Computed values

Q: What does r2SCAN meta-GGA give for Ca3Cd2In in Cmmm?
A: The real part of the dielectric function at 633 nm is -2.6 and the imaginary part of the relative permittivity at 633 nm is 12.

Q: What does r2SCAN meta-GGA give for Ca5Ag4 in C2/m?
A: The real part of the dielectric function at 633 nm is -9.9 and the imaginary part of the relative permittivity at 633 nm is 8.1.

Q: What does r2SCAN meta-GGA give for La2Pt3CuAs4 in P-4m2?
A: The real part of the dielectric function at 633 nm is 5.7 and the imaginary part of the relative permittivity at 633 nm is 13.

Task: estimate the r2SCAN meta-GGA result for Co2CuAl3 in P4/mmm.
Answer: real part of the dielectric function at 633 nm -3.0 and imaginary part of the relative permittivity at 633 nm 12

Q: What does r2SCAN meta-GGA give for Y3MgAg4 in P4/mmm?
A: The real part of the dielectric function at 633 nm is -3.6 and the imaginary part of the relative permittivity at 633 nm is 5.3.

Task: estimate the r2SCAN meta-GGA result for L12 FePt3 in Pm-3m.
Answer: real part of the dielectric function at 633 nm -19 and imaginary part of the relative permittivity at 633 nm 42

Q: What does r2SCAN meta-GGA give for SrAu3Si2 in C2/m?
A: The real part of the dielectric function at 633 nm is -5.5 and the imaginary part of the relative permittivity at 633 nm is 15.

Task: estimate the r2SCAN meta-GGA result for TiV2B4 in Immm.
Answer: real part of the dielectric function at 633 nm 1.1 and imaginary part of the relative permittivity at 633 nm 21

Q: What does r2SCAN meta-GGA give for YAgZn2 in Cmcm?
A: The real part of the dielectric function at 633 nm is -6.5 and the imaginary part of the relative permittivity at 633 nm is 12.

Task: estimate the r2SCAN meta-GGA result for Ti4AgIn in Cmmm.
Answer: real part of the dielectric function at 633 nm -0.31 and imaginary part of the relative permittivity at 633 nm 24

Task: estimate the r2SCAN meta-GGA result for TiTaPd in P4/nmm.
Answer: real part of the dielectric function at 633 nm 7.1 and imaginary part of the relative permittivity at 633 nm 33

Task: estimate the r2SCAN meta-GGA result for ScMn2CP in Cmcm.
Answer: real part of the dielectric function at 633 nm 1.7 and imaginary part of the relative permittivity at 633 nm 22

Q: What does r2SCAN meta-GGA give for Mg6InBi in P4/mmm?
A: The real part of the dielectric function at 633 nm is -18 and the imaginary part of the relative permittivity at 633 nm is 33.

Task: estimate the r2SCAN meta-GGA result for YNi2GaSi in P4/nmm.
Answer: real part of the dielectric function at 633 nm -4.0 and imaginary part of the relative permittivity at 633 nm 14

Task: estimate the r2SCAN meta-GGA result for Sr2Au4ZnIn3 in P-4m2.
Answer: real part of the dielectric function at 633 nm -16 and imaginary part of the relative permittivity at 633 nm 18

Task: estimate the r2SCAN meta-GGA result for Nb3RhIr2 in P4/mmm.
Answer: real part of the dielectric function at 633 nm 11 and imaginary part of the relative permittivity at 633 nm 29

Q: What does r2SCAN meta-GGA give for YMg2CBi in P4/mmm?
A: The real part of the dielectric function at 633 nm is 15 and the imaginary part of the relative permittivity at 633 nm is 19.

Task: estimate the r2SCAN meta-GGA result for Zr5W in Cm.
Answer: real part of the dielectric function at 633 nm -2.9 and imaginary part of the relative permittivity at 633 nm 19

Task: estimate the r2SCAN meta-GGA result for Zr2Pt2In in P4/mbm.
Answer: real part of the dielectric function at 633 nm 3.6 and imaginary part of the relative permittivity at 633 nm 17

Q: What does r2SCAN meta-GGA give for Sc2Fe3Ir in P63/mmc?
A: The real part of the dielectric function at 633 nm is -6.3 and the imaginary part of the relative permittivity at 633 nm is 20.

Task: estimate the r2SCAN meta-GGA result for MnCoRh2 in P4/mmm.
Answer: real part of the dielectric function at 633 nm -4.6 and imaginary part of the relative permittivity at 633 nm 26

Task: estimate the r2SCAN meta-GGA result for CoZn in P4/mmm.
Answer: real part of the dielectric function at 633 nm -4.5 and imaginary part of the relative permittivity at 633 nm 17

Task: estimate the r2SCAN meta-GGA result for TiNbMnFe in P4mm.
Answer: real part of the dielectric function at 633 nm 16 and imaginary part of the relative permittivity at 633 nm 37

Task: estimate the r2SCAN meta-GGA result for La5MgCo2 in Immm.
Answer: real part of the dielectric function at 633 nm -4.9 and imaginary part of the relative permittivity at 633 nm 19